[PBEsol] Hg3Cd3SeTe5 (space group P3m1): polycrystalline shear modulus in the Voigt-Reuss-Hill approximation = 13.23 GPa, VRH-averaged elastic modulus E = 35.94 GPa, elastic stiffness c11 = 60.83 GPa, elastic stiffness c12 = 36.35 GPa, elastic stiffness c13 = 28.66 GPa
[HSE12s+SOC] MoTiW2Se8 (space group Pmm2): electronic DOS in a window of about ±0.4 eV centered on the Fermi energy = 0.217 states/eV per atom